DFT-r2SCAN predicts that trigonal Mg5ZnSe5Te [P3, #143] has a mean atomic volume of 27 Å³ per atom.

PBEsol+SOC predicts that Ti2I5Br [Cm] has a net magnetic moment μ of 0.3 μ_B/atom.

vdW-DF3-opt2 gives hexagonal Pt2In [P63/mmc, #194] a computed energy gap of 0.0 eV.

DFT-HSE06 predicts that orthorhombic Sc3InAl2N6 [Amm2, #38] (-2.4% uniaxial strain along [010]) has a computed minimum direct band gap of 1.885 eV, a strain energy per atom of 6.238 meV atom⁻¹ and a uniaxial stress (tension positive) of -7.947 GPa.

SOGGA gives orthorhombic Na3PuO4 [Fmmm, #69] (+2.4% biaxial strain in the (001) plane) a largest atomic spin magnetic moment of 3.306 μ_B.

DFT-HSE06 gives monoclinic sodium hydrosulfide [P21/m, #11] (on the lattice of NaHSe) a computed energy gap of 3.9 eV.

DFT-PBEsol predicts that tetragonal ordered V3Al0.5Ga0.5 [P-4m2, #115] has a net magnetic moment μ of 0.0 μ_B/atom.

DFT-HSE06 predicts that Cu2VAlO4 [P-3m1] has a net magnetic moment μ of 0.2 μ_B/atom.

DFT-r2SCAN predicts that a 2D sheet of zinc chloride has a softest optical mode frequency at q = 0 (negative if unstable) of 116.7 cm⁻¹.

r2SCAN+rVV10 gives monoclinic SnBiSbTe4 [P21/m, #11] a ΔEf of -0.2 eV/atom.

DFT-HSE06 predicts that trigonal CaSnSeO6 [P312, #149] has a computed minimum direct band gap of 4.521 eV and a harmonic average of the effective mass of holes over crystal directions of 4.343 mₑ.

DFT-HSE06 predicts that tetragonal La2PdZnP2O2 [P-4m2, #115] has a near-Fermi-level density of states (DOS, window half-width ≈ 0.2 eV) of 0.324 states/eV per atom.